DFT results

The initial uptake of (2,4-dimethylpentadienyl)(ethylcyclopentadienyl)ruthenium after the inhibitor bis(dimethylamino)dimethylsilane (100 Pa; a full layer wherever it stays) on clean Ru(0001) compared with amorphous SiO$_{2}$ with an OH density of 4.1 nm⁻² (precursor pressure of 10 Pa) was studied in transition-state theory on optB88-vdW//r2SCAN+rVV10 (no better than guessing on published processes) (remark: r2SCAN+rVV10 missed its lab check on sticking probabilities; first steps on ideal surfaces, not a film's selectivity; one patch of a glass that a learned potential made; the slab has a lower form; this approach missed its lab check on selectivity; uptake on Ru(0001) may be too high; uptake on SiO2 is rough), where its log10 of the uptake rate on Ru(0001) over that on SiO2 (150 °C) equals 10.3, its log10 of the uptake rate on Ru(0001) over that on SiO2 (250 °C) equals 7.2 and its log10 of the uptake rate on Ru(0001) over that on SiO2 (350 °C) equals 5.1.